Simulation summary

[DFT-PBEsol] GeSiN2O [Cc], (010) surface, 5.6 Å film: electron affinity (EA) = 4.33 eV
[DFT-PBE] 2H-carborundum, indium atom occupying a silicon lattice site, 1 in 18 (remark: doubtful): net μ_spin per cell = 0.330 Bohr magnetons, max. atomic spin moment ms = 0.033 Bohr magnetons
[DFT-PBEsol] MgAl2H8, neutral Al vacancy in a sheet, 44-atom cell (remark: doubtful): electron affinity (EA) = 4.19 eV
[DFT-PBEsol] Hf2ZrS6, 2D sheet: average in-plane Young's modulus of the sheet = 84.40 N/m
[PET-OMat-S (machine-learned potential)] fcc titanium, (111) slab, 14.2 Å film: γ_surf = 1.57 J m⁻² [experiment: Ti (phase not stated): mean surface energy 1.69 J/m² (at the melting point)]
[DFT-r2SCAN] ZrSnS2Se2 [Pm], 2D sheet, 2 layers (remark: doubtful: the gap is so narrow that the bands may be crossed or inverted): calculated smallest valence-to-conduction band gap at the same k-point = 0.681 eV
[rVV10] NiGaS2Br2 [Pmm2]: length of lattice vector a = 3.512 Å, b = 5.000 Å, unit-cell parameter c = 7.533 Å
[DFT-PBEsol] MgZnO2 [P3m1], (11-20) surface, 8.2 Å film: γ_surf = 1.24 J m⁻²